DFT results

Within derived from HSE06, and from the study of doping limits (r²SCAN, against HSE06's band edges), ZnGaGeN3 (Cc, no. 9) is found to have an energy difference between the n-type and p-type doping limits of 0.86 eV.